DFT results

clean GaAs(001)-β2(2×4), reaction Ga(C2H5)3(g) → Ga(C2H5)2* + C2H5* (dissociative adsorption) at the two atoms of one dimer (bare As and bare As), the dimer is a top one, 2.55 nm² cell by r2SCAN+rVV10 -> d_Ga-As (new bond, final state) 2.49 Å, d_C-As (new bond, final state) 1.98 Å
Ga/Ta-codoped HfO2 in the antipolar Pbca phase, 12.5 cation% Ga and 12.5 cation% Ta, stress-free, one quasi-random Hf24Ga4Ta4O64 cell by r2SCAN (remark: not checked against measurements) -> min(apc, bpc, cpc) 4.960 Å, intermediate edge length of the pseudocubic cell 5.026 Å, longest pseudocubic lattice constant 5.178 Å
Hf0.5Zr0.5O2 in the tetragonal P42/nmc structure with Mg replacing 3.12% of the cations, charge-balanced by vacancies on 1.56% of the O sites, clamped to the polar phase's (111) plane at -1% biaxial strain, in its own lowest orientation, one quasi-random Zr16Hf15MgO63 cell by r2SCAN (remark: the same calculation in r2SCAN+rVV10 missed its lab check; the tetragonal cell is distorted, and is tetragonal only on average) -> energy relative to the polar o-phase (Pca2_1) film 33.9 meV per formula unit
isolated neutral Se–Hf atom pair, lowest electronic state found, relative to the separate atoms by scalar-relativistic Hartree-Fock (remark: not checked against measurements) -> pair interaction energy at an interatomic distance of 0.35 Å 8427.0 eV, pair interaction energy at an interatomic distance of 0.4 Å 5715.4 eV, pair interaction energy at an interatomic distance of 0.45 Å 4017.4 eV, pair interaction energy at an interatomic distance of 0.5 Å 2893.6 eV, pair interaction energy at an interatomic distance of 0.6 Å 1530.0 eV, pair interaction energy at an interatomic distance of 0.7 Å 843.8 eV
SiH4(ads) → SiH3(ads) + H(ads) on acetylacetonate-covered Ru(0001) (2.5 ligands/nm²), 1.59 nm² cell, acac: acetylacetonate by r2SCAN+rVV10//rev-vdW-DF2 (remark: the same calculation in rev-vdW-DF2 missed its lab check on clean surfaces' barriers) -> reverse reaction barrier with respect to separately adsorbed products 0.44 eV, apparent activation barrier, referenced to the gas-phase reactant -2.71 eV
Si(CH3)3(N(CH3)2)/Mo(110) by rev-vdW-DF2 (remark: this method missed its lab check on binding energies) -> harmonic ΔG_ads at 200 °C, 10 Pa 0.28 eV, harmonic ΔG_ads at 300 °C, 10 Pa 0.57 eV, harmonic ΔG_ads at 400 °C, 10 Pa 0.86 eV
dried a-SiO2 with strained, exposed Si atoms and 1.4 free OH groups per nm², Cl atom (in Cl3Hf; bonded to Hf; one of 3 alike) of reacted HfCl4 (split into Cl3Hf (on O) and Cl (on Si)), coverage 0.69 per nm² by r2SCAN ΔSCF on r2SCAN+rVV10 geometries (remark: its lab check passed, but had no case like this; one small patch, and a learned potential made the glass; the surface is metastable, as it has a lower form; other products may be lower) -> EB(Cl 2p3/2) (adsorbate-free surface E_vac = 0, calibrated to one experimental line) 205.39 eV
amorphous InGaZnO4 of low density (4.75 g/cm³), In atom (bonded to 6 O at 2.09 to 2.35 Å), defect-free, quenched sample 8 by LAK on r2SCAN geometries (remark: such values missed their lab check, which had only other elements; a learned potential made the glass) -> C_Q (e²qQ/h) of ¹¹⁵In -131 MHz